First-principles data

The reaction Ge2H6(g) + H* → GeH3* + GeH4(g) (exchange with a surface group; the two bonds swap partners) at a surface Si atom on H-terminated Si(001)-(2×1) under −3.0% biaxial strain (2.22 nm² cell) was studied in r2SCAN+rVV10, where its d(Ge–Si) at the TS (bond formed) equals 3.12 Å, its d(Ge–H) at the TS (bond formed) equals 1.80 Å, its R(Ge-Ge) in the transition-state geometry, bond broken equals 2.91 Å, its R(Si-H) in the transition-state geometry, bond broken equals 2.35 Å and its lower bound on ν_imag at the transition state equals 831 1/cm.